With transition-state theory on HSE06-D3(BJ)//r2SCAN+rVV10, we obtain for the reaction O-H* + MoCl5 → O-MoCl4* + HCl at a full inhibitor layer of 1,2,4-triazole (bound by triazole + OH* → C2H2N3* + H2O; 2.7 per nm²) on amorphous Al2O3 with 7.2 OH per nm² (1.11 nm² cell, gas at 10 Pa) (remark: not checked against measurements; one patch of a glass that a learned potential made; the slab has a lower form; with estimated vibrations) a log10 of the net rate per site in s⁻¹, ignoring competing reactions (250 °C) of 1.2, a log10 of the net rate per site in s⁻¹, ignoring competing reactions (400 °C) of 3.1 and a log10 of the net rate per site in s⁻¹, ignoring competing reactions (550 °C) of 2.5.
Calculations on an O atom (bonded to 4 Al at 1.83 to 2.01 Å; 2.2 Å from the defect's centre; 2.6 Å into the amorphous Al2O3 from the interface at the Ga face (0001) of Al0.25Ga0.75N) at an O vacancy (charge +2; 0.8 Å into the amorphous Al2O3 from the interface at the Ga face (0001) of Al0.25Ga0.75N) in a stack of Al₀.₂₅Ga₀.₇₅N(0001)–Al₂O₃ interface structure with r2SCAN ΔSCF on HSE06 geometries (remark: atoms' shifts narrowly missed their lab check; one small model of the interface; the glass has partly ordered) yield a core-level O 1s binding-energy shift (relative to the same atom without the defect) of 1.39 eV.
Calculations on O₃ adsorbed on the MeCp-precovered Ir(111) surface (1.2 MeCp/nm²) (surface cell area 1.61 nm²) with rev-vdW-DF2 (remark: an adsorbed state may be short-lived; it may split as it lands) yield a net Bader charge on the adsorbate of -0.92 e, a work function change on adsorption of 0.14 eV and a highest harmonic wavenumber of the adsorbate of 730 cm-1.
With RPBE, we obtain for the Σ33 (441)[1-10] symmetric tilt grain boundary in rock-salt TiN (remark: not checked against measurements) a grain boundary energy of 1.996 J/m².
With r2SCAN+rVV10, we obtain for an MFM capacitor at V = 0 (film: Pca21 Hf₀.₅Zr₀.₅O₂ (111), both electrodes: Ru (0001)) (6 cation planes thick, ordered alloy, hcp Ru strained to fit the film, abrupt single-domain model, polarization counted from cubic fluorite, with Si in place of all the outermost cations at its top interface, polarized away from the top interface, planes counted from the interface that the polarization points away from) (remark: not checked against measurements; the film became distorted at an interface) an out-of-plane polar cation-anion offset in cation plane 1 of 0.13 Å, an out-of-plane polar cation-anion offset in cation plane 2 of 0.18 Å, an out-of-plane polar cation-anion offset in cation plane 3 of 0.18 Å, an out-of-plane polar cation-anion offset in cation plane 4 of 0.18 Å, an out-of-plane polar cation-anion offset in cation plane 5 of 0.18 Å and an out-of-plane polar cation-anion offset in cation plane 6 of 0.23 Å.
Calculations on the etch step (*O)3SiF + PF3(g) → (*O)2SiF2 + *OPF2 (PF3 breaking the Si-O back bond) on amorphous SiO₂ with a surface OH density of 4.1 nm⁻² (Si center, neighbors before reaction F (1.58 Å), O (1.60 Å), O (1.61 Å) and O (1.63 Å), scission of the 1.63 Å bond, 1.45 nm² cell) with r2SCAN+rVV10 (remark: one patch of a glass that a learned potential made; one site of one small amorphous model; the reference surface relaxed to a lower form; the surface is metastable, as it has a lower form) yield a zero-point correction to the activation barrier (from the adsorbed state) of -0.01 eV, a zero-point correction to the transition-state energy (relative to the separated reactants) of 0.01 eV, a zero-point correction to the adsorption energy before reaction of 0.02 eV and a zero-point correction to the reaction energy (from the separated reactants to the product) of 0.02 eV.
Calculations on diffusion of Si-site B via Si vacancies in diamond cubic silicon (path: the lowest for long-range travel, charge 0) with HSE06 yield a migration barrier of 2.55 eV.
With HSE06 ΔSCF on r2SCAN+rVV10 geometries, we obtain for a C atom (bonded to 3 H and N; one of 2 alike) of intact adsorbed HNMe2 on amorphous HfO₂ with 6.7 OH groups/nm² (0.84 nm⁻² coverage) (remark: its lab check passed, but had no case like this; one small patch, and a learned potential made the glass) a core-level C 1s binding energy (from the vacuum level of the adsorbate-free surface, calibrated to one measured line) of 290.82 eV.
With PBEsol, we obtain for the step running along the [001] direction on the (110) facet of tantalum (Ta) (Im3̄m) (Ta atom coordinated by 13 atoms within 3.41 Å, non-reconstructed (210) vicinal with single-height steps separating terraces of width 7.0 Å) an outward displacement from the bulk site (normal to the vicinal surface) of -0.03 Å, a mean change in its bond lengths from the bulk of -0.9 % and a centre of its occupied d states (relative to the Fermi level) of -1.86 eV.
Calculations on the reaction ring-C6* → chain-C6* on Co/Si-terminated CoSi(100) (chain-C6: a chain of bare carbon atoms, ring-C6: a ring of bare carbon atoms) with harmonic transition-state theory on rev-vdW-DF2 (remark: this method missed its lab check on barriers; the surface itself rearranges; the barrier may be too low, as DFT didn't follow the whole path) yield a log10 of the forward rate constant in s⁻¹ (200 °C) of 7.7, a log10 of the forward rate constant in s⁻¹ (300 °C) of 8.7, a log10 of the forward rate constant in s⁻¹ (400 °C) of 9.4 and a log10 of the backward rate constant in s⁻¹ (300 °C) of -2.4.
Calculations on an O atom (bonded to 2 In, 1 Ga and 1 Zn; to 1 In, 1 Ga and 1 Zn without the defect; 2.60 Å from the defect) at an O vacancy holding two H (charge +2; as one H on metal and a hydroxyl; the missing O was bonded to 3 In and 1 Zn; nearest metals In at 2.0 Å, In at 2.3 Å, In at 2.4 Å, Zn at 2.4 Å and Zn at 3.0 Å) in InGaZnO₄ with an amorphous structure with HSE06 on r2SCAN geometries (remark: such values missed their lab check; a learned potential made the glass; the sign means little, as η is near 1) yield a quadrupole coupling C_Q of ¹⁷O of -2.53 MHz.
With B3LYP-D4/C-PCM, we obtain for the second intermediate in the aqueous cleavage of the Hf-O bond of Hf(OH)3-OSi(OH)3 (a cluster model of a silicate of Hf) by HF with H3O⁺ (3 further explicit waters, etchant at 1 mol/L, its parts already together, a path on which the metal first binds the new group; at this point: with the bond whole and a new group other than water on the metal) a Hf-O distance (bond to the leaving group) of 2.286 Å, a Hf-F distance (new bond) of 1.976 Å and an angle between the new bond and the bond to the leaving group of 166 degrees.
With r2SCAN, we obtain for C at the coincidence interface of Cu(111) with Ta-terminated trigonal Ta2N(0001) (one solute atom per 0.72 nm², matched at 13:9 surface cells, rotated by 13.9°, Ta2N strained by -1.2% and -1.2%) (remark: this method missed its lab check; an idealized interface, with no sites tried inside the Ta2N; the conductor would break within itself first) a Rice-Wang change in the work of separation per solute atom (negative if embrittling) (solute on the Cu fracture surface) of 1.72 eV and a change in the work of separation per area (solute on the Cu fracture surface) of 0.38 J/m².
With ωB97M-V//ωB97X-D3(BJ), we obtain for the gas-phase dissociation AlH2(tBu)⁻ → AlH(tBu)⁻ + H (remark: not checked against measurements) a dissociation energy at 0 K of 2.71 eV.
With scalar-relativistic r2SCAN, we obtain for a neutral Mg atom interacting with a neutral Ge atom in vacuum (lowest-energy electronic solution found) a highest occupied orbital energy (0.2 Å apart) of -4.15 eV, a highest occupied orbital energy (0.25 Å apart) of -3.96 eV, a highest occupied orbital energy (0.3 Å apart) of -4.19 eV, a highest occupied orbital energy (0.35 Å apart) of -4.86 eV, a highest occupied orbital energy (0.4 Å apart) of -6.46 eV and a highest occupied orbital energy (0.45 Å apart) of -6.43 eV.
With HSE06 on r2SCAN geometries, we obtain for an O atom (bonded to 2 Ga and 2 Zn; 3.12 Å from the defect) at an O vacancy (charge 0; the missing O was bonded to 4 Zn; nearest metals Zn at 1.6 Å, Zn at 1.7 Å, Zn at 1.7 Å, Zn at 1.9 Å and Zn at 3.7 Å) in amorphous Ga-Zn-O with Ga:Zn = 1:5 (remark: such values missed their lab check; a learned potential made the glass) a quadrupole coupling C_Q of ¹⁷O of 2.41 MHz.
Calculations on the reaction PH2* → PH* + H* (decomposition of an adsorbed fragment; the group's H moves to a surface Ge atom that is bonded to its site, and its P atom bonds to a surface Ge atom that is bonded to its site) at neighbouring atoms of two dimers in one row (Ge-PH2 and Ge-H) on otherwise clean germanium (001)-(2×1) surface (2.56 nm² surface cell) with HSE06-D3(BJ)//r2SCAN+rVV10 (remark: r2SCAN+rVV10 missed its lab check on barriers) yield an activation barrier of 0.95 eV and a reverse barrier of 0.99 eV.
With r2SCAN+rVV10, we obtain for P21/c ZrO₂ with 6.25% of the cations replaced by Ce (lattice-matched to the polar phase's (001) plane under 0% biaxial strain, own minimum-energy orientation, cation disorder from a single Zr₃₀Ce₂O₆₄ SQS) a monoclinic angle of 98.4 degrees, a volume per cation site of 35.25 Å³ and a mean in-plane stress (positive if tensile) of -0.9 GPa.
Calculations on the reaction P-O + HF → P-F + H-O of one molecule with one P-O bond in BPSG oxide with atomic ratios B/Si = 3/14 and P/Si = 2/14 (simulation cell Si₂₈B₆P₄O₇₅) (at a representative 1.57 Å P–O bond, attacked P coordinated by 4 O, leaving O by 1 P and 1 Si, P–O–Si angle 134°) with rev-vdW-DF2 on r2SCAN+rVV10 geometries (remark: not checked against measurements; the glass is a bond-switching model) yield an energy of the molecule beside the bond before it reacts (relative to the free gas and the empty glass) of -0.53 eV.
Calculations on tricarbonyl(2,3-dimethylbutadiene)ruthenium adsorbed on bare W(110) (coverage 0.88 per nm², intact) with vdW-DF2 (remark: at best metastable, as a reacted form is lower in r2SCAN+rVV10) yield a shortest bond from adsorbate C to surface W of 2.18 Å.
Calculations on HfCl₄* on rutile SnO₂(110) fluorinated with 4.7 on-top and 4.7 bridging F per nm² (molecular adsorption, coverage 0.78 nm⁻²) with HSE06-D3//r2SCAN+rVV10 (remark: not checked against measurements; partly dissociated, with a bond stretched by over 18%; depends on the slab's thickness; a bond of the surface opens) yield an adsorption energy (negative if bound) of -1.44 eV.
With r2SCAN+rVV10 + SOC, we obtain for Ir_W defect in a free-standing 2H-WS₂ monolayer (remark: such values missed their lab check) a transition level above valence band (+2/+1) of -0.63 eV, a transition level below conduction band (+2/+1) of 2.34 eV, a transition level relative to the vacuum level (+2/+1) of -6.35 eV, a transition level above valence band (+1/0) of 0.31 eV, a transition level below conduction band (+1/0) of 1.40 eV and a transition level relative to the vacuum level (+1/0) of -5.42 eV.
With r2SCAN, we obtain for an Asᵢ center in zinc-blende Ge₀.₅Si₀.₅ (remark: the spin is unsure; a lower state may be missing) a unpaired electrons (charge +1) of 0.0, a unpaired electrons (charge 0) of 1, a unpaired electrons (charge -1) of 0.0 and a local moment on the As atom (charge 0, in its PAW sphere) of 0.23 μB.
With r2SCAN+rVV10//rev-vdW-DF2, we obtain for Cu15Si4 (I-43d) (remark: not checked against measurements) a harmonic free energy of formation at 200 °C of -0.106 eV/atom, a harmonic free energy of formation at 300 °C of -0.110 eV/atom and a harmonic free energy of formation at 400 °C of -0.113 eV/atom.
Calculations on amorphous Ni₅₅W₄₅ with one tungsten atom removed (mean value over the sites sampled) with PBEsol on r2SCAN geometries (remark: not checked against measurements; a learned potential made the glass; only 1 site gave a value; sites were chosen for an easy hop of the host's atom) yield a barrier for a neighbouring W atom to hop in of 0.93 eV.
Calculations on the aqueous equilibrium [Pt(OH)(H2O)3]⁺ ⇌ [Pt(OH)2(H2O)2] + H⁺ with ωB97M-V/SMD//B3LYP-D4 with 12 explicit outer waters (remark: this method missed its lab check; the method's mean absolute error on like measurements is 1.6 log units) yield a pKa at 25 °C of 5.3 and a standard Gibbs energy of reaction at 25 °C of 30.2 kJ/mol.
Calculations on one impact of a neutral 56 eV Ar atom on (0001)-oriented graphite (incident along the normal, aimed at a point 0.1 Å from the highest C atom, on a line that passes 0.10 Å from C at the top and 1.36 Å from C at the top, slab at 0 K, depths below the host's highest atom, negative above it) with r2SCAN molecular dynamics (remark: the total energy wasn't well conserved; one trajectory, not a mean) yield a kinetic energy of the projectile (at 0.8 fs) of 56.03 eV, a kinetic energy of the projectile (at 4.7 fs) of 55.79 eV, a kinetic energy of the projectile (at 8.7 fs) of 53.64 eV, a kinetic energy of the projectile (at 12.9 fs) of 43.96 eV, a kinetic energy of the projectile (at 16.7 fs) of 24.30 eV and a kinetic energy of the projectile (at 18.7 fs) of 13.70 eV.
With r2SCAN+rVV10, we obtain for MoS₂ (4 ML, layer sequence AbA BcB CbC BcB) (sites labeled bottom to top, uppercase for anions and lowercase for cations) (remark: not checked against measurements) an interlayer binding energy (per interface) of 22.20 meV/Å², an electrostatic potential step (vacuum above minus below) of -55.8 mV and an out-of-plane 2D polarization (positive upward) of -0.494 pC/m.
Calculations on electron-impact cracking of GaBr₃(CO) gas to GaBr₂(CO)⁺ + Br + 2e⁻ with B2GP-PLYP-D3(BJ)//ωB97X-D3(BJ) (remark: not checked against measurements) yield a thermochemical threshold energy at 0 K of 10.87 eV.
Calculations on gaseous ReBr4⁻ (anion of: rhenium tetrabromide) with ωB97M-V//ωB97X-D3(BJ) yield a ground-state spin multiplicity of 5.
Calculations on the reaction between RhCl₃ and SiCl₃ adsorbates giving surface-bound RhCl₂ and SiCl₄ on the Si-terminated (011) face of MnP-structured RhSi (axes chosen so that b < a < c) with r2SCAN+rVV10//rev-vdW-DF2 (remark: the same calculation in rev-vdW-DF2 missed its lab check; further bonds break past the saddle) yield an activation barrier from the separately adsorbed reactants of 1.24 eV.
Calculations on SiH on (131)-oriented C54 TiSi₂ with a mixed Si/Ti terminating layer (crystal axes chosen so that a < b < c) with rev-vdW-DF2 yield a shortest bond from adsorbate Si to surface Si of 2.41 Å, a shortest bond from adsorbate Si to surface Ti of 2.75 Å, a shortest bond from adsorbate H to surface Ti of 2.01 Å and a Si-H bond length within the adsorbate of 1.63 Å.